Calculated properties

PBEsol+U+V run on tetravanadium heptoxide (space group #2), element: V finished: average linear-response Hubbard U = 6.50 eV, average metal–ligand intersite Hubbard V from linear response = 1.26 eV, d-orbital contribution to the valence band maximum from PBEsol+U+V = 39 %
PBEsol+U+V run on NaLi₂MnO₄ (space group #31), element: Mn finished: average linear-response Hubbard U = 6.55 eV, average metal–ligand intersite Hubbard V from linear response = 1.71 eV, d-orbital contribution to the valence band maximum from PBEsol+U+V = 21 %